Computed values

Crystal; Method; Remark; V_th shift [V]; Added thickness [Å]; (E − E_crystalline oxide) per cation [eV]
(Na,W)O_x-inserted amorphous SiO2/HfO2 (inserted cations: 50% Na, 50% W); r2SCAN meta-GGA; a learned potential made the glass; -0.954; 3.00; -0.891